Simulation summary

BePbSSe in R3m was studied in HSE06, where its computed VBM–CBM gap equals 1.5 eV.
Cd2SnGeP4 in I-4 (+1.2% equibiaxial strain in (100)) was studied in HSE06, where its computed VBM–CBM gap equals 1.4 eV.